Formula & Case & Method & Remark & Diffusion activation energy [eV] \\
\hline
an extra F atom in amorphous Ta36Si14N50 & in one cell, at the highest saddle of the easiest endless path, with nearby atoms Ta 2.05, Si 2.09, Ta 2.09, N 2.27, N 2.31, Ta 2.55 Å away, without zero-point energy & RPBE on rescaled r2SCAN geometries & not checked against measurements; a most stable site has a host atom moved to another place, and a lower one may have been missed; for H in metallic glasses such barriers are mostly above the measured ones; a learned potential made the glass & 3.04 \\
an extra Cl atom in amorphous W2C & mean over cells, without zero-point energy & RPBE on rescaled r2SCAN geometries & not checked against measurements; the glass itself settled at a saddle, which makes this unsure; a most stable site has a host atom moved to another place, and a lower one may have been missed; a site's energy may be too low, if the glass itself settled; for H in metallic glasses such barriers are mostly above the measured ones; a learned potential made the glass & 3.50 \\
an extra F atom in amorphous Ta50Si20N30 & in one cell, at the highest saddle of the easiest endless path, with nearby atoms Ta 2.11, Ta 2.17, N 2.31, N 2.37, Ta 2.40, Ta 2.48, Ta 2.65 Å away, without zero-point energy & PBEsol on rescaled r2SCAN geometries & not checked against measurements; the glass itself settled at a site, which makes this unsure; a most stable site has a host atom moved to another place, and a lower one may have been missed; for H in metallic glasses such barriers are mostly above the measured ones; a learned potential made the glass & 2.16 \\
added chlorine atom in amorphous Ta$_{50}$Si$_{20}$N$_{30}$ & in one cell, at the highest saddle of the easiest endless path, with nearby atoms Ta 2.50, Si 2.54, Ta 2.54, N 2.56, Si 2.60, Ta 2.62, N 2.65 Å away, without zero-point energy & PBEsol on rescaled r2SCAN geometries & not checked against measurements; a site's energy may be too low, if the glass itself settled; a most stable site has a host atom moved to another place, and a lower one may have been missed; the chain of hops may not join up in DFT; for H in metallic glasses such barriers are mostly above the measured ones; a learned potential made the glass & 2.95 \\